{"formula": "Ga4GeSb2Te", "sg": "I-42m, no. 121", "xc": "hybrid DFT (HSE06)", "lattice constant a [Å]": 6.063, "lattice constant c [Å]": 12.13, "density [g/cm³]": 5.382, "mean distance to the nearest neighbour [Å]": 2.545, "shortest distance between two atoms [Å]": 2.459}
{"formula": "FeCo4Ni2", "sg": "R3m, no. 160", "xc": "MACE-MPA-0 (machine-learned potential)", "energy of formation [eV/atom]": 0.03}
{"formula": "In5PAs4", "sg": "I4/mmm", "case": "(001) surface, 14.0 Å film", "xc": "DFT-PBEsol", "surface energy [J/m2]": 0.43}
{"formula": "yttrium(III) bromide", "sg": "R-3, no. 148", "case": "freestanding sheet, layer count 2", "xc": "r2SCAN+D3(BJ)", "hole mass (harmonic mean over directions) [m_e]": 3.929}
{"formula": "PtPdTe2Se2(010) slab", "sg": "Pc, no. 7", "case": "6.5 Å thick film", "xc": "hybrid DFT (HSE06)", "ionization energy [eV]": 5.57}
{"formula": "TiAl6", "sg": "C2/m", "xc": "PBEsol+DMFT", "calculated band gap [eV]": 0.00}
{"formula": "KLiMgO2", "sg": "C2/m, no. 12", "case": "neutral oxygen-site vacancy (5-fold site), 30-atom supercell", "xc": "DD-RSH-CAM", "remark": "doubtful", "calculated widest gap near the Fermi level [eV]": 3.772}
{"formula": "CrRu2Zn(110) slab", "sg": "P4/mmm, no. 123", "case": "8.1 Å thick film", "xc": "DFT (r2SCAN)", "density of states within about 0.2 eV of the Fermi level [states/eV per atom]": 0.868}